First-principles data

1. amorphous In-Zn-O with In:Zn = 1:1, In atom (bonded to 6 O; to 5 O without the defect; 2.61 Å from the defect) at interstitial H (charge -1; as a hydroxyl; nearest metals Zn at 2.2 Å, Zn at 2.4 Å, In at 2.6 Å, In at 2.6 Å and In at 2.7 Å): r2SCAN meta-GGA (remark: such values missed their lab check, which had only other elements; a learned potential made the glass; metals trap two of the electrons, and in HSE06 such forms are almost never as stable as charge +1; includes a lasting rearrangement of the glass) quadrupole coupling C_Q of ¹¹⁵In -151 MHz, field-gradient asymmetry η 0.82
2. reaction TiF(NH2)(g) + e⁻ → Ti(NH2)(g) + F⁻(g): PBE0-D3(BJ)//ωB97X-D3(BJ) (remark: not checked against measurements) thermochemical threshold energy at 0 K 3.11 eV
3. two-step ruthenium thermal ALD on a Ru(0001) substrate with a Ru(CH2CHCH2)2(COD)–H2 pulse sequence, doses: 10 Pa for 2 s then 100 Pa for 10 s, with 5 s purges, cod: 1,5-cyclooctadiene: a mean-field microkinetic model on optB88-vdW//rev-vdW-DF2 (worse than guessing on published processes) (remark: this model missed its lab check; the model has no sink for the precursor's carbon, so any that stays limits growth; self-limited growth, with solid C favoured) net Ru growth per cycle (400 °C) 0.18 atoms/nm²
4. a free-standing (110) film of 12 cation layers cut from anatase (I41/amd) TiO2, with 1 H2O taken up on each face per 25 Å² cell: HSE06 on r2SCAN+rVV10 geometries (remark: not checked against measurements; sensitive to the arrangement of H; the k-mesh can miss a band edge) ionisation energy (mean of both faces) 8.59 eV, electron affinity (mean of both faces) 4.70 eV, calculated band gap (counting any surface states) 3.89 eV
5. the gas-phase dissociative ionization e⁻ + CF3CH=CHF → CHFCHCF2⁺ + F + 2 e⁻, parent molecule: (E)-1,3,3,3-tetrafluoropropene: CCSD(T)//ωB97X-D3(BJ) thermochemical threshold energy at 0 K 12.64 eV
6. oxygen vacancy near the interface of silicon (110) with SiO2, at a depth of 4.7 Å in amorphous SiO2 from interface 2, 2-fold coordinated by Si: r2SCAN meta-GGA (remark: one site in one model; one charge is only metastable; the same calculation in HSE06 missed its lab check) transition level above valence band of Si (+2/0) -1.21 eV, transition level above valence band of Si (+1/0) -2.63 eV
7. the reaction MoO(OH)* + H* → MoO* + H2O* on Si-terminated Mo5Si3(110): optB88-vdW//rev-vdW-DF2 (remark: the same calculation in rev-vdW-DF2 missed its lab check; the saddle is only one stage's, and another may be higher; a lower path, on which other bonds change too, may exist; DFT didn't follow the whole path) activation barrier from the separately adsorbed reactants 1.88 eV
8. hydroxylated (101) face of α-cristobalite SiO2 with 4.9 OH nm⁻² present as single silanols, band of the Si-O stretch of O bonded to Hf and Si (mixed with the symmetric Hf-O stretch of O bonded to Hf and Si; the higher in wavenumber of 2 such; one mode per cell) at the reacting site after the step Hf-O-H* + SiCl4 → Hf-O-SiCl3* + HCl (earlier: HfCl4 binds at O-H and loses Cl as HCl, then H2O replaces the grafted group's Cl with OH, releasing HCl (three times)), computational cell 1.6 nm² in area: GGA-PBEsol (remark: not checked against measurements; a dipole slope is far from the other methods'; the product may have lower forms) infrared intensity (per cell, field normal to the surface) 56 km/mol
9. Si42C10O64 model of amorphous silicon oxycarbide containing 9 at.% carbon and no hydrogen, reaction Si-O + HF → Si-F + H-O of one molecule with one Si-O bond, one site chosen for a low-lying TS, d(Si–O) = 1.67 Å, ∠Si–O–Si = 133°, 4 O on the attacked Si, 2 Si on the leaving O: r2SCAN+rVV10 (remark: not checked against measurements; the glass is a bond-switching model) energy of the molecule beside the bond before it reacts (relative to the free gas and the empty glass) -0.55 eV
10. Ge DB backed by three Ge atoms near the Ge(111)/GeO2 interface, located in Ge, interface 1 at a distance of 1.0 Å: TASK (remark: one site in one model; shallow levels aren't counted) stable charge with the Fermi level at the VBM of Ge 0.00 e, stable charge with the Fermi level at the CBM of Ge -1 e
11. a shorted capacitor of wurtzite AlN (0001) between SrO-ended SrMoO3(001) electrodes, 8 cation planes thick, cubic perovskite SrMoO3 strained to fit the film, single domain: LDA on r2SCAN+rVV10 geometries (remark: the same calculation in HSE06 missed its lab check; an electrode reconstructed; an interface reacted; sensitive to spin) electron barrier (interface that the polarization points away from) 3.65 eV, electron barrier (interface that the polarization points toward) 0.36 eV, hole barrier (interface that the polarization points away from) 0.55 eV, hole barrier (interface that the polarization points toward) 3.84 eV
12. Ge(100)-p(2×2) (clean, buckled dimers), Si atom (in H8NSi3; bonded to 2 H and N, and to Ge of the surface) of reacted trisilylamine (split into H8NSi3 (on Ge) and H (on Ge)), coverage = 0.78/nm2: PBEsol ΔSCF on r2SCAN+rVV10 geometries (remark: its lab check passed, but had no case like this; other products may be lower) core-level Si 2p3/2 binding energy (from the vacuum level of the adsorbate-free surface, calibrated to one measured line) 105.53 eV
13. amorphous Al2O3 with 7.2 OH per nm², MoCl5 adsorbed on a full inhibitor layer of 1,2,4-triazole (bound by triazole + OH* → C2H2N3* + H2O; 2.7 per nm²), 1.11 nm² cell: transition-state theory on HSE06-D3(BJ)//r2SCAN+rVV10 (remark: not checked against measurements; one patch of a glass that a learned potential made; the slab has a lower form; with estimated vibrations) Arrhenius activation energy of molecular desorption (400 °C) 1.75 eV, log10 of the rate constant of molecular desorption in s⁻¹ (250 °C) 0.9, log10 of the rate constant of molecular desorption in s⁻¹ (400 °C) 4.7, log10 of the rate constant of molecular desorption in s⁻¹ (550 °C) 7.1
14. BN(CH3)2* dissociation to N(CH3)2* + B* at the (321) surface of molybdenum: r2SCAN+rVV10//rev-vdW-DF2 (remark: not checked against measurements) reaction energy (each species adsorbed separately) 0.02 eV
15. ligand substitution [Hg(NH3)(H2O)5]²⁺ + NH3 ⇄ [Hg(NH3)2(H2O)3]²⁺ + 2 H2O in aqueous medium: ωB97M-V/SMD//B3LYP-D4 with no outer waters (remark: this method missed its lab check; the method's mean absolute error on like measurements is 8.1 log units) log10 of the binding constant at 25 °C 12.1, standard Gibbs energy of reaction at 25 °C -68.9 kJ/mol
16. gas-phase dissociative electron attachment e⁻ + SiI(OMe)3 → Si(OMe)3 + I⁻: r2SCAN-D4//ωB97X-D3(BJ) (remark: not checked against measurements) thermochemical threshold energy at 0 K 0.48 eV
17. coherently strained Rh on Pd(110): RPBE (remark: the same calculation in r2SCAN+rVV10 missed its lab check on wetting; the slab's magnetism may be an artefact) energy per atom to add monolayer 2 from the unstrained bulk metal 0.08 eV, energy per atom to bury the first monolayer under the substrate's top layer -0.29 eV
18. F on O's site in amorphous In-Ga oxide (In:Ga = 1:2), at an O site originally bonded to Ga at 1.94 Å, Ga at 1.97 Å, In at 2.19 Å, Fermi level at the conduction band minimum, against ½F2 and ½O2: r2SCAN meta-GGA (remark: a learned potential made the glass; not checked against measurements; one site in one model) formation energy (charge +1) -1.45 eV
19. amorphous In-Ga-Zn oxide (In:Ga:Zn = 1:3:6), Zn atom (neighbours O at 1.91, 1.94 and 2.08 Å; nearest metal Zn at 3.00 Å; 1.86 Å from the defect) at an O vacancy (charge +1; the missing O was bonded to 1 In, 1 Ga and 2 Zn; nearest metals Zn at 1.8 Å, Zn at 1.9 Å, Ga at 2.3 Å, In at 2.5 Å and Zn at 2.8 Å): LAK on r2SCAN geometries (remark: not checked against measurements; a learned potential made the glass; the isotropic part lacks core polarization; this form is never the stable one in HSE06) isotropic ⁶⁷Zn hyperfine coupling 235 MHz, principal ⁶⁷Zn hyperfine value (smallest in size) 225 MHz, principal ⁶⁷Zn hyperfine value (middle in size) 227 MHz, principal ⁶⁷Zn hyperfine value (largest in size) 254 MHz
20. free pair of neutral fluorine and calcium atoms, calcium projectile, fluorine target at rest, energies in the laboratory system, classical scattering by the repulsive branch of the lowest state identified: scalar-relativistic r2SCAN (remark: not checked against measurements) nuclear stopping cross section (at 311 eV) 300 eV Å², nuclear stopping cross section (at 933 eV) 521 eV Å², nuclear stopping cross section (at 3110 eV) 822 eV Å², nuclear stopping cross section (at 9329 eV) 991 eV Å²
21. reaction CH3C(O)CHCCHCH* + O* → CH3C(O)CHCCHC* + OH* on the Ir(111) surface: harmonic transition-state theory on rev-vdW-DF2 (remark: this method missed its lab check on barriers) log10 of the forward rate constant in s⁻¹ (200 °C, per site at unit coverages) 0.9, log10 of the forward rate constant in s⁻¹ (300 °C, per site at unit coverages) 3.1, log10 of the forward rate constant in s⁻¹ (400 °C, per site at unit coverages) 4.6, log10 of the backward rate constant in s⁻¹ (300 °C, per site at unit coverages) 5.5
22. the reaction HCOO* → CO2* + H* on Rh(211): harmonic transition-state theory on r2SCAN+rVV10//rev-vdW-DF2 (remark: the same calculation in rev-vdW-DF2 missed its lab check on barriers; the slab's lower magnetic state isn't used) log10 of the forward rate constant in s⁻¹ (200 °C) 3.1, log10 of the forward rate constant in s⁻¹ (300 °C) 4.8, log10 of the forward rate constant in s⁻¹ (400 °C) 6.0, log10 of the backward rate constant in s⁻¹ (300 °C, per site at unit coverages) 2.6
23. gas-phase reaction Zr(OMe)4(PMe3) → Zr(OMe)4 + PMe3: a collision-limit estimate on ωB97M(2)//PBE0-D3(BJ) (remark: not checked against measurements; at the collision or kT/h limit) log10 of an upper bound on the high-pressure rate constant in s⁻¹ (300 °C) 13.1
24. amorphous phase of Si3N4, reaction Si-N + H2S → Si-SH + H-N of one molecule with one Si-N bond, at a typical 1.74 Å bond making Si–N–Si angles of 109° and 130°, target Si bonded to 4 N, leaving N to 3 Si: r2SCAN+rVV10 (remark: a learned potential made the glass; the attacked bond doesn't fully break) calculated gap of the cell at Γ (at the transition state) 3.01 eV, calculated gap of the cell at Γ (in the product) 3.33 eV
25. Ni2In3 (P-3m1): LAK (remark: not checked against measurements) ballistic conductance per area (across the (0001) plane) 0.406 ×10¹⁵ S/m², ballistic conductance per area (across the (10-10) plane) 0.528 ×10¹⁵ S/m², ballistic conductance per area (across the (11-20) plane) 0.517 ×10¹⁵ S/m², ballistic conductance per area (across the (10-11) plane) 0.499 ×10¹⁵ S/m², ballistic conductance per area (mean over all planes) 0.489 ×10¹⁵ S/m²
26. gaseous Ge(OH)3, name: trihydroxogermanium: ωB97X-D3(BJ) zero-point energy 1.082 eV, lowest harmonic wavenumber 77 cm-1, highest harmonic wavenumber 3881 cm-1
27. extra O atom at an interstitial site near the amorphous HfO2/amorphous InGaZn4O7 interface, 1.9 Å from interface 1 in a-HfO2, coordinated by 2 Hf and 1 O in the +2 charge state and by 4 Hf in the -2 charge state: HSE06 hybrid DFT (remark: one site in one model; a metastable level; this method missed its lab check; includes rebonding) vertical level above valence band of amorphous InGaZn4O7 (charge -1 to -2) 3.11 eV, relaxation energy after the vertical transition (charge -1 to -2) 1.71 eV, mass-weighted displacement ΔQ between the charge states (-1/-2) 5.2 amu^½ Å
28. InGaZnO4 (amorphous), O atom (bonded to 2 Ga and 1 Zn; 2.74 Å from the defect) at an O vacancy holding one H (charge -1; as H on metal; the missing O was bonded to 1 In and 2 Ga; nearest metals Ga at 1.5 Å, Zn at 1.6 Å, Zn at 2.3 Å, Ga at 2.5 Å and Ga at 3.0 Å): LAK on r2SCAN geometries (remark: such values missed their lab check; a learned potential made the glass; metals trap two of the electrons, and in HSE06 such forms are almost never as stable as charge +1) quadrupole coupling C_Q of ¹⁷O 3.82 MHz
29. a free-standing (101) film of 6 cation layers cut from tetragonal (P42/nmc) HfO2, indexed on a 3.6 × 3.6 × 5.2 Å cell, bare, doped with 1 Al for Hf and 1 interstitial H per 45 Å² cell, dopants in the middle layers: r2SCAN+rVV10 (remark: not checked against measurements; the doped film is only metastable) mean effective coordination number of Al 4.6, mean bond length of Al 1.855 Å, mean Bader charge of Al 2.50 e, shortest distance from Al to H 2.07 Å, mean change in the bond vectors far from the dopants 0.16 Å
30. free pair of neutral phosphorus and cobalt atoms, lowest electronic state identified: scalar-relativistic r2SCAN highest occupied orbital energy (0.5 Å apart) -4.85 eV, highest occupied orbital energy (0.6 Å apart) -5.56 eV, highest occupied orbital energy (0.7 Å apart) -4.53 eV, highest occupied orbital energy (0.8 Å apart) -5.28 eV, highest occupied orbital energy (0.9 Å apart) -4.82 eV, highest occupied orbital energy (1 Å apart) -4.48 eV
31. HfO2:Y (Pca2₁, 12.5% cation-site substitution, 3.12% of O sites vacant for charge balance), coherently strained (111) film, 0% biaxial, disorder represented by one Hf28Y4O62 quasirandom cell, single ferroelectric domain, 1-axis long, 3-axis parallel to the fluorite-referenced polarization: r2SCAN+rVV10 clamped-ion piezoelectric constant e33 0.49 C/m², internal-strain part of the piezoelectric constant e33 -1.13 C/m², clamped-ion elastic constant C33 433 GPa
32. gaseous AlMe2(iPr), name: isopropyldimethylaluminium: B2GP-PLYP-D3(BJ)//ωB97X-D3(BJ) (remark: not checked against measurements; the ion is at best metastable) adiabatic electron affinity 0.01 eV, anion vertical detachment energy 0.71 eV